Computed values

We ran r²SCAN+rVV10 on the reaction Mo(NMe2)4 → C8H23MoN4* + H* (by C-H scission; Mo(NMe2)4 = tetrakis(dimethylamido)molybdenum) at a full inhibitor layer of aniline (bound by aniline → C6H6N* + ½ H2; 2.6 per nm²) on clean Mo(110) surface (lateral cell area: 1.54 nm²) (remark: an unconfirmed saddle; the inhibitors move aside, over an unknown barrier) and found that its QTAIM charge of the reacting C atom at the transition state is 0.39 e and its QTAIM charge of the reacting H atom at the transition state is -0.34 e. We ran r²SCAN+rVV10 on the reaction Ru(chd)(CO)3 → C9H7O3Ru* + H* (by C-H scission; Ru(chd)(CO)3 = tricarbonyl(1,3-cyclohexadiene)ruthenium) on bare Ru(0001) (1.01 nm² cell) and found that its QTAIM charge of the reacting C atom at the transition state is -0.24 e and its QTAIM charge of the reacting H atom at the transition state is 0.01 e.